With optB88-vdW, we obtain for a neutral Sr monovacancy (V(Sr)) (20-fold site) in rhombohedral Pt3Sr (R-3m, No. 166) (36 atoms/cell) a density of states within about 0.4 eV of the Fermi energy of 0.622 states/eV per atom.
Calculations on the (1 0 0) surface plane of stannite copper cadmium germanium selenide (thickness t = 8.6 Å) with r2SCAN meta-GGA yield an ionisation energy of 5.65 eV.
With r2SCAN meta-GGA, we obtain for monoclinic Sn5GeSi5C (Cm, No. 8) an average Sn nearest-neighbor distance of 2.456 Å and an average Ge nearest-neighbor distance of 2.075 Å.
With r2SCAN meta-GGA, we obtain for monoclinic Ta2Hf3C5 (C2/m, No. 12) a density of states within about 0.4 eV of the Fermi energy of 0.245 states/eV per atom.